crystal; symmetry; case; theory; Burgers vector magnitude of the slip [Å]
CdSe; P63mc; [0001](10-10) slip, glide plane in the 2.51 Å interlayer gap; r²SCAN; 7.078
Cu3Au; Pm-3m; shear displacement of 1/6[11-2] across the (111) slip plane, glide plane in the 2.16 Å interlayer gap; r²SCAN; 1.524
Ni3Si; Pm-3m; slip by 1/6[11-2] on (111), between atomic planes 2.00 Å apart; r²SCAN; 1.414
GaN; P63mc; shear displacement of 1/3[-12-10] across the (10-10) slip plane, p-type with p = 2×10²⁰ /cm³, glide between planes spaced 1.84 Å; r²SCAN; 3.184